{"compound": "tetragonal germanium dioxide", "system": "yttrium at the germanium position, net charge -1 e", "method": "DFT (PBEsol)", "remark": "rough, as an atom is too loosely held to be harmonic", "longitudinal force constant ΦL(Y–O) for the 2 O atoms nearest to Y [eV/Å²]": 10.0, "Y–O stretching force constant for the 3rd to 6th nearest O atoms [eV/Å²]": 9.6}